Computed values

## interstitial H2 in amorphous InGaZnO_x (In:Ga:Zn = 1:3:2), mean over sites beside voids
r2SCAN + transition-state theory results
remark: a learned potential made the glass; not checked against measurements
log10(Γ/s⁻¹) for H2 site-to-site hopping via the lowest barrier, q = 0, T = 100 °C: -1.0
log10(Γ/s⁻¹) for H2 site-to-site hopping via the lowest barrier, q = 0, T = 250 °C: 2.8
log10(Γ/s⁻¹) for H2 site-to-site hopping via the lowest barrier, q = 0, T = 400 °C: 4.9

## doubly H-occupied O vacancy in amorphous gallium zinc oxide (Ga/Zn = 1/2), mean over sites
HSE06 + transition-state theory with r2SCAN prefactors results
remark: a learned potential made the glass; not checked against measurements
lg of the lowest-barrier 2 metal–H → H2 rate in s⁻¹, 0 charge state, 100 °C: -6.7
lg of the lowest-barrier 2 metal–H → H2 rate in s⁻¹, 0 charge state, 250 °C: -1.0
lg of the lowest-barrier 2 metal–H → H2 rate in s⁻¹, 0 charge state, 400 °C: 2.1

## H_i in low-density a-InGaZnO4 (ρ = 5.24 g/cm³), mean over sites
HISS + transition-state theory with r2SCAN prefactors results
remark: a learned potential made the glass; not checked against measurements; in r2SCAN it would probably ionise first at some sites
log10 of the jump rate in Hz at 100 °C, lowest-barrier H hop between metal neighbours, charge state -1: 2.6
log10 of the jump rate in Hz at 250 °C, lowest-barrier H hop between metal neighbours, charge state -1: 5.6
log10 of the jump rate in Hz at 400 °C, lowest-barrier H hop between metal neighbours, charge state -1: 7.2

## V_O defect in amorphous In-Ga-Zn oxide, In/Ga/Zn = 2/3/1, mean over sites
HISS + transition-state theory with r2SCAN prefactors results
remark: a learned potential made the glass; not checked against measurements; in r2SCAN it would probably ionise first at most sites; a larger cell would probably lower r2SCAN's barrier at most sites
common logarithm of the vacancy jump frequency in s⁻¹ over the lowest barrier, charge state 0, at 100 °C: -15.8
common logarithm of the vacancy jump frequency in s⁻¹ over the lowest barrier, charge state 0, at 250 °C: -7.3
common logarithm of the vacancy jump frequency in s⁻¹ over the lowest barrier, charge state 0, at 400 °C: -2.6